AM05 predicts that ordered Sn0.5Ge0.5 [No. 25] has a density of states within about 0.2 eV of the Fermi level of 0.068 states/eV per atom.
optB86b-vdW predicts that SrMgTiPt2 [No. 119] has a density of states within about 0.2 eV of the Fermi level of 0.906 states/eV per atom.
DFT-PBEsol predicts that TiRhPtAu [No. 47] (on the lattice of ZrRhPtAu) (remark: doubtful: the average over energy may be far from the value at the Fermi level itself, and can even change the other way) has a density of states within about 0.2 eV of the Fermi level of 0.426 states/eV per atom.
DFT-HSE06 gives ordered In0.5Al0.5 [No. 59] (remark: doubtful) a density of states within about 0.2 eV of the Fermi level of 0.355 states/eV per atom and a mean Fermi velocity of 10.91 10⁵ m/s.
r²SCAN+D3(BJ)-ATM gives LaRu2GeP [No. 107] (-1% biaxial strain in the (001) plane) a density of states within about 0.2 eV of the Fermi level of 0.437 states/eV per atom, an energy relative to the unstrained cell of 3.486 meV/atom and a mean in-plane stress, positive in tension of -3.111 GPa.
DFT-PBEsol predicts that Ti4MoWC4 [No. 6] (-1.5% biaxial strain in the (001) plane) has a density of states within about 0.2 eV of the Fermi level of 0.314 states/eV per atom, an energy relative to the unstrained cell of 7.881 meV/atom and a mean in-plane stress, positive in tension of -7.745 GPa.
DFT-PBEsol predicts that HfNbC2 [No. 123] has a density of states within about 0.2 eV of the Fermi level of 0.297 states/eV per atom, a mean Fermi velocity of 7.099 10⁵ m/s, a shear modulus (Hill average) of 207.3 GPa, a Young's modulus (Hill average) of 501.7 GPa, an elastic constant C11 of 549.2 GPa and an elastic constant C12 of 193.1 GPa.
DFT-r2SCAN gives B19 CdAu (on the lattice of ZrAu) a density of states within about 0.2 eV of the Fermi level of 0.292 states/eV per atom, a mean Fermi velocity of 12.47 10⁵ m/s, a Drude plasma energy (mean over directions) of 9.011 eV and a resistivity times mean free path, ρλ (mean over directions) of 8.826 10⁻¹⁶ Ω m².